low cordierite Mg2Al4Si5O18, V_Mg by r2SCAN with HSE06 band edges (remark: further charges may be stable) → unpaired electron number in the q = -1 state 1, unpaired electron number in the q = -2 state 0.00
SrRh2Ge2 [I4/mmm], (1 0 1) face, terminated by half a plane of Sr, with Rh beneath by r²SCAN → electron work function 2.74 eV
LaMg2NbN4 [Pmn21], Ca_La by r2SCAN with HSE06 band edges (remark: further charges may be stable) → ε(−1/0) − Ev 0.40 eV, Ec − ε(−1/0) 3.10 eV
Tb3Cu3Sb4 [I-43d], (1 0 0) face, terminated by half a plane of Tb2Cu2, with 2 Sb beneath by r²SCAN → change in distance of the outermost Tb atoms from the slab midplane on relaxation -0.30 angstrom, change in distance of the outermost Cu atoms from the slab midplane on relaxation -0.36 angstrom
rock-salt magnesium oxide, Ti_Mg-Sc_Mg pair by r²SCAN → ε(+2/+3) − Ev 2.08 eV, ε(+1/+2) − Ev 3.49 eV, ε(0/+1) − Ev 4.72 eV
BaNb4O6 [P4/mmm], V_Ba^{×}, barium chemical potential at its upper limit by r²SCAN → defect formation enthalpy ΔHf 4.14 eV
wurtzite gallium nitride [P63mc], Mn_Ga-C_N pair by HSE → binding energy Eb (positive if bound) for Fermi energy at mid-gap 0.53 eV, binding energy Eb (positive if bound) for Fermi energy at the conduction band edge -0.96 eV, binding energy Eb (positive if bound) for neutral defects 1.34 eV
alpha-alumina [R-3c], Zn_Al-La_Al pair by HSE (remark: another spin is within 0.1 eV) → net magnetic moment of the defect with charge +1 2 μB